* Zr2Ni2In (Cmmm), (110) surface, 7.5 Å film: HSE06 hybrid DFT (remark: doubtful: it includes the strain energy of another functional's geometry) specific surface energy 2.0 J m⁻²
* trigonal SrPt₂CuSi₂ (P3̄m1), As_Si center, 1 out of 8: SOGGA (remark: doubtful: it includes the strain energy of another functional's geometry) ΔE_sub 0.6 eV
* tetragonal Bi₂WO₆ (P4₂/mnm), V_Bi× center, 36-site supercell, all Δμ = 0 relative to the elemental phases: r2SCAN meta-GGA (remark: doubtful) formation energy 4.5 eV
* ZrCu2Sn (P63/mmc), (10-10) surface, 7.4 Å film: GGA-PBEsol electronic density of states near the Fermi level (within about 0.2 eV) 0.471 states/eV per atom